{"compound": "rhombohedral dicalcium nitride", "space_group": "R-3m", "method": "DFT (PBEsol)", "elastic constant C13 [GPa]": 6.29, "elastic constant C33 [GPa]": 56.40, "elastic constant C44 [GPa]": 3.52, "Poisson's ratio (Hill average)": 0.311}